Computed values

Within DFT-PBEsol, chromium incorporated on the tantalum sublattice (Cr_Ta) in A15 Ta3Sn (sublattice concentration 1/24) is found to have a ΔE_sub of 0.6 eV.

Strontium incorporated on the barium sublattice (Sr_Ba) in BaMgAg2In2 in C2/m (sublattice concentration 1/4) was studied in r²SCAN+SOC (remark: doubtful: it includes the strain energy of another functional's geometry), where its ΔE_sub equals 0.1 eV.